GGA-PBEsol gives Sc2O3 in P-3m1 a frequency of the lowest Γ-point optical mode (negative values denote imaginary frequencies) of 186.9 cm⁻¹, a direction-averaged optical dielectric constant of 5.195, a n_avg (long-wavelength limit, mean over directions) of 2.279 and a birefringence (ne − no) of -0.107. Measurements on Sc2O3 (Ia-3) find an electronic permittivity of 4 (square of refractive index) and a refractive index of 1.88 (at 550 nm).
GGA-PBEsol predicts that BiSc5Se4 in Immm, orthorhombic has a B0 of 83 GPa.
MS-PBEl predicts that Ba2MgS2Br2 in I4/mmm (+3.6% biaxial strain in the (001) plane, other dimensions held) has a total energy per atom referenced to zero strain of 19.79 meV atom⁻¹ and a direction-averaged in-plane stress σip (positive for tension) of 2.750 GPa.
HSE gives Rb2GeBr3Cl2I in Cm, monoclinic (Cm ordered phase, 60% dissimilar pairs) a median optical excitation energy of 7.949 eV.
r²SCAN gives Sn5MgO6 in P4mm, tetragonal ((001) plane strained biaxially by +1%) a harmonic mean of the directional hole effective masses of 1.402 m₀.
GGA-PBEsol predicts that Ge2BiSbTe6 in Cm, monoclinic has an electronic density of states near the Fermi level (within about 0.2 eV) of 0.334 states/eV per atom.
r²SCAN predicts that NbHfSrNaO6 in F-43m, cubic has an atomic volume of 13 Å3/atom.
optB86b-vdW predicts that In3FeZr2 in P63/mmc, hexagonal (remark: not the ground state) has an electronic density of states near the Fermi level (within about 0.4 eV) of 1.047 states/eV per atom and a near-EF spin polarization of -13.67 %.
vdW-DF3-opt2 predicts that Ta2W3C2N3 in P3m1 has an electronic density of states near the Fermi level (within about 0.2 eV) of 0.210 states/eV per atom.
MACE-MPA-0 (machine-learned potential) predicts that Ru3Ta in Pmm2, orthorhombic has a formation energy per atom of -0.1 eV/atom.
DD-PBE0 gives PbHfO4 in Cmmm, orthorhombic (same cell size and shape as HfSnO4) a theoretical minimum vertical band gap of 3.466 eV.
rev-vdW-DF2 gives W2HfO8 in P-3m1, trigonal a unit-cell edge length a of 5.909 Å, a c of 5.891 Å, a volumetric mass density of 6.284 g/cm^3 and an average nearest-neighbour interatomic distance of 1.810 Å.